Calculated properties

Formula, Space group, Theory, Remark, ΔHf [eV atom⁻¹]
KNa₂Au₃AsP, No. 1, r²SCAN, doubtful: it includes the strain energy of another functional's geometry, -0.5
cubic perovskite potassium cadmium fluoride, -, GGA-PBEsol, -, -2.4
Rb₂NbBr₆, No. 225, BEEF-vdW, -, -1.5
TiSnPtS₆, No. 146, PET-OMAD-S+D3(BJ) (machine-learned potential), doubtful: it relaxed to a cell whose proportions differ from the given one's by over 8%, -0.8